DFT results

compound  space group  system  functional  remark  result
YTaN2O  Pmc21  (010) surface, 10.9 Å film  DFT-HSE06  -  mean distance to the nearest neighbour 2.029 Å; distance between the film's outermost nuclei 9.938 Å; shortest distance between two atoms 1.886 Å
ordered W0.5Mo0.5O3  Pm  -  SG4  -  mean electronic relative permittivity 5.713; long-wavelength refractive index (mean over directions) 2.390
(110) Ag3 Au1 Mg1 surface  Cmcm  7.9 Å thin film  PBEsol+D3(BJ)  doubtful: it includes the strain energy of another functional's geometry  surface energy 1.88 J/m2
Mo1 Si1  P4/nmm  neutral B_i, calculated in a cell of 32 atoms  DFT-r2SCAN  -  density of states within about 0.4 eV of the Fermi level 0.351 states/eV per atom
(110) MnP-type IrSi surface  -  9.8 Å thin film  DFT-PBEsol  -  surface energy 2.33 J/m2
Ge1 Si1 W1  Amm2  -  DFT (LDA)  doubtful: it includes the strain energy of another functional's geometry  formation energy 0.04 eV/atom
Ni2 Pd1 Sn4  R-3m  neutral V_Sn (10-fold site), 28-atom supercell, referenced to the pure elements  DFT-HSE06  doubtful: it includes the strain energy of another functional's geometry  formation energy 1.54 eV
Fe1 Ni1 Si2 Zr1  I-4m2  -  MACE-MPA-0 (machine-learned potential)  -  lowest optical phonon at the zone centre (negative if imaginary) 123.3 cm⁻¹